- orthorhombic Zr11Co4Al9 in No. 65: r2SCAN total magnetic moment per atom 0.00 μ_B/atom